{"formula": "VTiO₄", "sg": "#13", "case": "start: HSE06", "xc": "DFT (HSE06)", "energy gap Eg of the HSE06 starting point for one-shot GW [eV]": 1.75}